Calculated properties

Crystal, Symmetry, Method, Result
monoclinic Al8AgPd2, C2/m, DFT (r2SCAN), unscreened free-electron (Drude) plasma energy 5.25 eV; smallest principal value of unscreened ħω_p 5.02 eV; lowest bulk plasmon energy 16.85 eV; −ε1/ε2 at 633 nm 0.08; αs (opaque sample) 34 %; visible light transmittance of a 10 nm film 12 %
LaMnGe3, P63/mmc, DFT (r2SCAN), unscreened free-electron (Drude) plasma energy 3.63 eV; smallest principal value of unscreened ħω_p 3.10 eV; lowest bulk plasmon energy 15.70 eV; αs (opaque sample) 42 %; visible light transmittance of a 10 nm film 21 %; hyperbolic window width 0.00 eV
SrLa5Au6, Cmmm, DFT (r2SCAN), unscreened free-electron (Drude) plasma energy 4.33 eV; smallest principal value of unscreened ħω_p 4.11 eV; lowest bulk plasmon energy 10.69 eV; −ε1/ε2 at 633 nm 0.46; αs (opaque sample) 38 %; visible light transmittance of a 10 nm film 41 %
CaCoGe2, Cmcm, DFT (r2SCAN), unscreened free-electron (Drude) plasma energy 4.04 eV; smallest principal value of unscreened ħω_p 3.10 eV; lowest bulk plasmon energy 16.19 eV; αs (opaque sample) 48 %; visible light transmittance of a 10 nm film 35 %; hyperbolic window width 0.00 eV
tetragonal AlZn3Au12, P4/mmm, DFT (r2SCAN), unscreened free-electron (Drude) plasma energy 7.50 eV; smallest principal value of unscreened ħω_p 7.11 eV; −ε1/ε2 at 633 nm 1.2; αs (opaque sample) 23 %; visible light transmittance of a 10 nm film 41 %; hyperbolic window width 0.00 eV
orthorhombic ZnHf2Ge4, Cmcm, DFT (r2SCAN), unscreened free-electron (Drude) plasma energy 3.10 eV; smallest principal value of unscreened ħω_p 1.55 eV; lowest bulk plasmon energy 17.81 eV; αs (opaque sample) 42 %; visible light transmittance of a 10 nm film 17 %; hyperbolic window width 0.00 eV
MnCo2CuN, P4/mmm, DFT (r2SCAN), unscreened free-electron (Drude) plasma energy 4.14 eV; smallest principal value of unscreened ħω_p 3.08 eV; lowest bulk plasmon energy 12.80 eV; αs (opaque sample) 48 %; visible light transmittance of a 10 nm film 28 %; hyperbolic window width 0.00 eV
tetragonal SnAgCs2Cl6, I4/mmm, r²SCAN+rVV10, unscreened free-electron (Drude) plasma energy 2.33 eV; lowest bulk plasmon energy 1.11 eV; threshold photon energy ħω_ib for interband absorption 1.97 eV; photon-energy span of the clear window above the plasmon 0.86 eV; αs (opaque sample) 78 %; visible light transmittance of a 10 nm film 76 %